osmium germanide (OsGe₂) (C2/m)
functional: RPBE
length of lattice vector a: 9.140 Å
length of lattice vector b: 3.150 Å
c lattice constant: 7.799 Å
crystallographic angle β: 119.18 deg